Calculated properties

Within HSE06, La$_2$CoPtGe$_4$ in No. 38 (remark: doubtful: it includes the strain energy of another functional's geometry) is found to have a formation energy of -0.83 eV per atom.